At the r2SCAN ΔSCF on r2SCAN+rVV10 geometries level, a surface Hf atom (bonded to 6 O, and to N of the adsorbate; 1.7 Å below the adsorbate-free surface's top heavy atom; one of 2 alike) beside the adsorbed product of the step O-Hf(NMe2)3* → O-Hf(NMe2)(NMeCH2)* + HNMe2 (earlier: Hf(NMe2)4 binds at O-H and loses NMe2 as HNMe2) on monoclinic HfO2(-111) hydroxylated to 2.3 bridged and 2.3 terminal OH groups/nm² (adsorption density 0.76 nm⁻²) (remark: its lab check passed, but had no case like this; the product may have lower forms; less sure for a transition metal in a compound) shows a Hf 4f7/2 core-level shift with respect to the substrate line of -0.14 eV, a ΔBE_initial(Hf 4f7/2) vs. substrate peak of -0.06 eV and a Hf 4f7/2 XPS shift due to final-state effects, measured from the substrate's own peak of -0.08 eV.